First-principles data

With r2SCAN+rVV10, we obtain for the ZnGaAsS(112̄0) surface [R3m, rhombohedral] a surface energy of 0.73 J/m2.